Calculated properties

rev-vdW-DF2 gives the surface reaction C₂H₂(ads) + O(ads) → CHC(ads) + OH(ads) on Ru(0001) a C-H distance in the transition state (breaking bond) of 1.47 Å, a H-O distance in the transition state (forming bond) of 1.28 Å, a magnitude of the transition state's imaginary frequency (rigid slab) of 1714 cm-1, a net Bader charge on the adsorbate in the transition state of -1.35 e and a zero-point correction to the forward barrier of -0.16 eV.